Simulation summary

At the r2SCAN level, M'-type lutetium tantalate shows an average distance d_avg from Lu to the 8 nearest atoms of 2.341 Å.